Calculated properties

GGA-PBEsol gives Sc4Bi2PSe (P4/mmm, No. 123) a formation enthalpy of -1.06 eV atom⁻¹.
GGA-PBEsol gives HfRu4Ge3 (Pmmm, No. 47) a formation enthalpy of -0.43 eV atom⁻¹.
r2SCAN+D3(BJ) predicts that C10H16N2O3S4 (C2/c, No. 15) has a formation enthalpy of -0.21 eV atom⁻¹.
HSE gives HfW3C2N2 (C2/m, No. 12) a formation enthalpy of -0.32 eV atom⁻¹.
HSE predicts that Mg2NaAlSe4 (I-42m, No. 121) has a formation enthalpy of -1.29 eV atom⁻¹.
BEEF-vdW gives Pt5Si3 (Pbam, No. 55) a formation enthalpy of -0.49 eV atom⁻¹.
GGA-PBEsol gives CoRh2Al2 (I4/mmm, No. 139) a formation enthalpy of -0.42 eV atom⁻¹.
GGA-PBEsol gives Si3As4 (P-43m, No. 215) a formation enthalpy of -0.01 eV atom⁻¹.